Calculated properties

According to r²SCAN+U, Zn₉Mn₃(PO₄)₈ (space group P-1) has a formation energy of -2.3 eV per atom.

According to r²SCAN+rVV10, Zn₂Sn₂As₃P (space group C2) has a shear modulus of 38 GPa and a Young's modulus of 95 GPa.

According to r2SCAN, NaAgGa2O4 (space group P21) has a volume of 13 Å³ per atom.

According to HSE06, Tb₇RhI₁₂ (space group R-3) has a formation energy of -1.5 eV per atom.

According to HSE06, wolframite InTaO₄ (space group P2/c) has a theoretical least direct gap of 5.49 eV and a theoretical band gap with spin-orbit coupling of 5.31 eV.

At the r2SCAN level, the (012) surface plane of Rb₂CuTaTe₄ (space group Fddd) shows a surface energy of 0.2 J/m².

At the r²SCAN+U level, CoMnV₄O₁₂ (space group C2) (remark: without LO-TO splitting) shows a highest zone-center phonon frequency of 957 cm⁻¹.

At the Boltzmann equation in the hybrid HSE06 level, GaSiO₃ (space group P-31m) shows a ratio of the best direction's lattice thermal conductivity to the worst's at 300 K by the Boltzmann equation in HSE06 of 1.65, a lattice thermal conductivity in its worst direction at 300 K by the Boltzmann equation in HSE06 of 30.78 W/(m K), a mean width of the phonons, as a share of their frequency, at 300 K by the Boltzmann equation in HSE06 of 0.71 % and a mean lattice thermal conductivity in HSE06 at 300 K of 44.1 W/(m K).

According to r²SCAN with the gap of HSE06, with independent particles, YAuO3 (space group Pbcm) has a highest principal refractive index at 532 nm of 2.53.

According to rev-vdW-DF2, AuSiP (space group R3m) has a volume of 20 Å³ per atom.

According to harmonic phonons in HSE06 (as a correction to r²SCAN's, with PBEsol+U's Born charges), MgNiGe2O6 (space group R3) (element: O) has a root-mean-square displacement of O along one axis at 0 K by HSE06 of 0.0492 Å and a root-mean-square displacement of O along one axis at 298 K by HSE06 of 0.064 Å.

At the strained cells' levels (r²SCAN, without spin-orbit coupling) level, CsGaSe₃ (space group P2₁/c) shows a holes' deformation potential of 0.4 eV.